Computed values

C14 ScFe2 in No. 194, (10-10) biaxial strain, ε = -1% / DFT (PBE) / calculated electronic band gap 0.0 eV
Ti2CO2 in No. 119, pressure: 3 GPa / GW (G₀W₀@PBE) / calculated minimum direct band gap 1.564 eV